Compound  Space group  System  Functional  Remark  Isotropic hyperfine coupling constant of ¹⁷⁷Hf [MHz]  ¹⁷⁷Hf anisotropic hyperfine parameter b (A∥ = a + 2b) [MHz]
monoclinic HfO2  P21/c  Si on Hf's site next to W on Hf's site, charge 0, spin 1, about C1 symmetry, nucleus: Hf with 7 O at 2.03 to 2.30 Å, 3.32 Å from the atom with the most spin  HSE06  hardly checked against measurements for such a metal; the isotropic part lacks core polarization  9.83  0.32
hafnium silicate  I41/amd  pair made of an aluminum dopant on a silicon site and a boron dopant on a silicon site (Al_Si–B_Si), charge -1, spin 1/2, about Cs symmetry, nucleus: Hf with 8 O at 2.08 to 2.36 Å, 2.36 Å from the atom with the most spin  r2SCAN on HSE06 geometries  the isotropic part lacks core polarization  -10.3  -0.49
HZO  Pc  pair made of a carbon dopant on an oxygen site and a carbon dopant on an oxygen site (C_O–C_O), polar orthorhombic phase, Hf and Zr in alternate (001) planes, charge -1, spin 1/2, on the O site with 2 Hf and 2 Zr at a mean 2.19 Å and the O site with 2 Hf and 2 Zr at a mean 2.19 Å, about C1 symmetry, nucleus: Hf with 6 O at 2.04 to 2.42 Å and 1 C at 2.56 Å, 2.56 Å from the atom with the most spin  DD-PBE0 on HSE06 geometries  hardly checked against measurements for such a metal; this charge is never the stable one; the orbital term is left out, and may be large; the isotropic part lacks core polarization  47.3  6.03